Simulation summary

Q: What does HSE06 + one-dimensional multiphonon theory give for the H_i–C_Si center in β-Si3N4 (net spin 0 μB at charge +1 and 1 μB at charge 0) (remark: one charge is never the lowest (negative U); one vibration describes it poorly; such values missed their lab check badly, and real capture can be far faster)?
A: The direct MPE hole capture cross section at 300 K (initial charge 0) is 2.4e-21 cm², the direct MPE hole capture cross section at 150 K (initial charge 0) is 3.2e-21 cm², the direct MPE hole capture cross section at 450 K (initial charge 0) is 2.6e-21 cm², the C_p (300 K, direct multiphonon capture, defect charge q = 0 before capture) is 2.8e-14 cm³/s and the activation energy of the hole capture cross section near 300 K for charge state 0 is 0.00 eV.

Q: What does transition-state theory on HSE06-D3(BJ)//r2SCAN+rVV10 give for the reaction O-[C6H11]* + HfCp(NMe2)3 → O-Hf(C5H5)(NMe2)2* + [C6H11]NMe2 (HfCp(NMe2)3 = (cyclopentadienyl)tris(dimethylamido)hafnium) at a full inhibitor layer of 3-hexyne (bound by hexyne + H* → C6H11*; 2.5 per nm²) on amorphous HfO2 with 6.7 OH per nm² (1.19 nm² cell, gas at 10 Pa) (remark: not checked against measurements; a higher saddle may lie on the way; an unconfirmed saddle; one patch of a glass that a learned potential made; with estimated vibrations)?
A: The log10 of the surface reaction rate constant relative to the adsorbed state, k in s⁻¹, T = 250 °C is -16.4.

Q: What does r2SCAN+rVV10 give for a free-standing (100) film of 6 cation layers cut from polar orthorhombic (Pca21) ZrO2 (polar axis c, with 1 HCl taken up on each face per 26 Å² cell) (remark: not checked against measurements; sensitive to the arrangement of H; the k-mesh can miss a band edge)?
A: The electron affinity E_vac − E_C (bulk E_C, avg. of both faces) is 4.06 eV.

Q: What does LAK on r2SCAN geometries give for an O atom (bonded to 2 In and 2 Ga; to 2 In and 1 Ga without the defect; 2.84 Å from the defect) at interstitial H (charge -1; as a hydroxyl; nearest metals Ga at 2.4 Å, In at 2.5 Å, Zn at 2.6 Å, In at 2.6 Å and Ga at 3.5 Å) in amorphous InGaZnO4 cooled from the melt at 3 K/ps (remark: such values missed their lab check; a learned potential made the glass; metals trap two of the electrons, and in HSE06 such forms are almost never as stable as charge +1; includes a lasting rearrangement of the glass)?
A: The ¹⁷O C_Q is 1.71 MHz.

Task: estimate the scalar-relativistic Hartree-Fock result for a neutral Te atom interacting with a neutral Tl atom in vacuum (lowest electronic state found, spin-unrestricted) (remark: unlike r2SCAN's).
Answer: N↑ − N↓ at 0.9 Å separation 3

Q: What does HSE06 on r2SCAN geometries give for an In atom (bonded to 6 O; 3.91 Å from the defect) at interstitial H (charge -1; as H on metal; nearest metals In at 1.8 Å, Zn at 1.9 Å, Ga at 2.7 Å, In at 2.9 Å and In at 3.3 Å) in a-In–Ga–Zn–O with cation ratio In:Ga:Zn = 3:1:1 (remark: such values missed their lab check, which had only other elements; a learned potential made the glass; usually not the lowest form at this charge)?
A: The C_Q (e²qQ/h) of ¹¹⁵In is 305 MHz.

Task: estimate the B2GP-PLYP-D3(BJ)//ωB97X-D3(BJ) result for the gas-phase dissociative electron attachment e⁻ + InH2Et → InH2 + C2H5⁻ (remark: not checked against measurements).
Answer: thermochemical threshold E_th(0 K) 2.82 eV

Q: What does ωB97M-V/SMD//B3LYP-D4 with 12 explicit outer waters give for the formation of [Au(NH3)2]⁺ from [Au(NH3)(H2O)]⁺ and NH3 in aqueous solution with release of H2O (remark: this method missed its lab check; the method's mean absolute error on like measurements is 1.8 log units)?
A: The log stability constant (log₁₀ K) at 25 °C is 11.7 and the Δ_rG° at 25 °C is -66.9 kJ/mol.

Q: What does HSE06 on r2SCAN geometries give for a Ga atom (neighbours O at 1.83, 1.84 and 1.87 Å; H at 1.98 Å; nearest metal Ga at 2.92 Å; 1.98 Å from the defect) with the most spin in its sphere at an O vacancy holding two H (charge +1; as H2; the missing O was bonded to 3 Ga; nearest metals Ga at 1.8 Å, Ga at 2.2 Å, Ga at 2.3 Å, Ga at 3.3 Å and In at 3.4 Å) in amorphous In-Ga oxide (In:Ga = 1:1) (remark: a learned potential made the glass; it may ionize in a larger cell; this form is never the stable one in HSE06)?
A: The integrated s spin density within the atom's PAW sphere is 0.066 electrons, the p-electron spin moment of the atom within its PAW sphere is 0.076 electrons and the on-site d spin population (PAW sphere) is 0.011 electrons.

Task: estimate the ωB97M-V//ωB97X-D3(BJ) result for gaseous GeH4 (name: germane).
Answer: vertical ionisation energy (VIE) 12.23 eV

Task: estimate the r2SCAN ΔSCF result for an O atom (neighbours Ga at 1.84 Å (which has 5 O), Zn at 1.98 Å (4 O), In at 2.11 Å (5 O), In at 2.35 Å (6 O)) in a-In–Ga–Zn–O with cation ratio In:Ga:Zn = 1:1:2 (defect-free, quenched sample 3) (remark: not checked against measurements; a learned potential made the glass).
Answer: O 1s core-level shift (CLS) from the mean O binding energy in the pristine film -0.08 eV

Q: What does DFT-HSE06 give for FeB-type ZrSi (r2SCAN structure, axes b < c < a)?
A: The a-axis ρ₀λ figure of merit in the constant-mean-free-path approximation is 33.1 ×10⁻¹⁶ Ω m², the product of bulk resistivity and electron mean free path for current along b, with constant mean free path is 31.6 ×10⁻¹⁶ Ω m², the resistivity–mean free path product for transport along c, constant-λ approximation is 34.0 ×10⁻¹⁶ Ω m² and the ρ×λ figure of merit (constant mean free path, from the isotropic average of the conductivity tensor) is 32.9 ×10⁻¹⁶ Ω m².